Calculated properties

We ran MS-B86bl on the (100) surface of Sc2Ru3In (space group Cmmm) (8.8 Å film) and found that its density of states within about 0.2 eV of the Fermi energy is 1.019 states/eV per atom.
When a (100) slab of FeB (space group #63) (7.1 Å thin film) is calculated with PBEsol, the density of states within about 0.2 eV of the Fermi energy is 0.822 states/eV per atom, the spin polarisation near the Fermi level is -48.39 % and the largest on-site spin moment is 1.853 μB.
We ran LDA on the (001) surface of YZr4N4 (space group I4/m) (9.1 Å film) and found that its density of states within about 0.2 eV of the Fermi energy is 0.513 states/eV per atom.
We ran PBEsol on a (001) slab of Zr2VTe4 (space group #12) (12.1 Å thin film) and found that its density of states within about 0.2 eV of the Fermi energy is 0.614 states/eV per atom, its spin polarisation near the Fermi level is 26.55 % and its largest on-site spin moment is 1.587 μB.